Simulation summary

PBEsol predicts that a (10-10)-oriented surface of ScHfP2 (R-3m) (slab thickness = 10.6 Å) has a N(E) within ~0.2 eV of E_F of 0.515 states/eV per atom.

N12 gives HfZrNi3 (Cmc21) a N(E) within ~0.4 eV of E_F of 0.964 states/eV per atom and an excess enthalpy over a mechanical mixture of Cmce Zr2Ni3 and Cmce Hf2Ni3 of 0.682 meV/atom.

PBEsol predicts that a (100)-oriented surface of CdSn2Te3 (I4/mmm) (slab thickness = 4.4 Å) has a CBM depth below vacuum of 4.11 eV.

PBEsol predicts that a neutral W-on-Nb antisite defect in NbWRuCo5 (Pmm2) (32-atom cell, μ_i = μ_i(pure element)) has an E_form of 0.46 eV.

HSE06 predicts that Si-site Al (next to 1 Fe, 7 Hf and 1 Si) in Hf2FeSi2 (C2/m) (substitution level 1/12) (remark: doubtful: it includes the strain energy of another functional's geometry) has a substitution energy E_sub of 1.14 eV.

r²SCAN gives Nb-site W in NbCo4Ni (F-43m) (substitution level 1/4) a substitution energy E_sub of 1.05 eV.

GW (G₀W₀@HSE06) gives a neutral Zn self-interstitial in ordered Hg0.2Zn0.8S (I-4) (40-atom host supercell) a theoretical highest occupied to lowest unoccupied eigenvalue gap of 1.825 eV.

HISS gives a (100)-oriented surface of LaRh2P2 (P4/nmm) (slab thickness = 6.2 Å) a N(E) within ~0.2 eV of E_F of 0.296 states/eV per atom.

PET-OMAD-S (machine-learned potential) predicts that a neutral Cu-on-Sc antisite defect in ScCu4Al (F-43m) (24-atom cell, μ_i = μ_i(pure element)) has an E_form of 1.86 eV.

r²SCAN predicts that a (010)-oriented surface of InBiO4 (Cmmm) (slab thickness = 10.6 Å) has an avg. NN distance r_NN of 2.109 angstrom, a slab thickness between the outermost nuclei of 9.790 angstrom and a minimum distance between any two atoms of 2.044 angstrom.

LDA gives a (010)-oriented surface of Mn2B (Fddd) (slab thickness = 7.1 Å) (remark: doubtful: the cells may be in different spin or electronic states, so their differences needn't come from the stated change) a work function φ of 4.54 eV.

optB88-vdW predicts that a neutral vacancy on the Te sublattice in Cd4Hg2Se5Te (P3m1) (48-atom host supercell) has a theoretical highest occupied to lowest unoccupied eigenvalue gap of 0.114 eV.

PBEsol+SOC predicts that a neutral vacancy on the Pb sublattice (site 3 of 3) in Pb3Sn2Se4Te (Cm) (30-atom cell, μ_i = μ_i(pure element)) (remark: doubtful: it includes the strain energy of another functional's geometry) has an E_form of 1.47 eV.

r²SCAN gives a neutral Al interstitial in SrPtCuAl5 (Imm2) (32-atom cell) a maximum host-atom displacement of 2.143 angstrom.

r²SCAN predicts that Ba2SeH2 (P-3m1) has a ΔE_f of -1.31 eV per atom.

HSE06 predicts that the (001) surface of Ba4SiCl4 (C2/m) (9.7 Å film) has an avg. NN distance r_NN of 3.132 angstrom, a slab thickness between the outermost nuclei of 7.535 angstrom and a minimum distance between any two atoms of 3.053 angstrom.